First-principles data

A freestanding 1.78-nm-thick (111)-oriented thin film of Ir (Fm-3m) (8 atomic layers, 300 K, current along [10-1]) was studied in PBEsol + non-self-consistent spin-orbit coupling on rescaled r2SCAN geometries (remark: not checked against measurements), where its ballistic conductance per width equals 37.7 G₀/nm, its ballistic conductance per cross-sectional area equals 1.65 ×10¹⁵ S/m², its ratio to the bulk's ballistic conductance per area equals 0.850 and its ratio to the bulk's conductivity (at the same constant relaxation time) equals 0.667.